Calculated properties

Calculations on lead zirconate titanate 50/50 (Pmm2, #25) (+1.5% (001) biaxial strain) with LDA (remark: doubtful: the cells may differ in a second way, such as a distortion that only some of them made, so their differences needn't come from the stated change) yield a hole effective mass (harmonic mean over directions) of 0.522 m_e.

Calculations on a two-dimensional structure of tungsten(IV) sulfide (biaxially strained in plane by -1%) with CHGNet 0.3.0 (machine-learned potential) yield an E(ε) − E(0) of 1.769 meV/atom and a mean in-plane 2D stress (positive = tensile) of -0.900 N/m.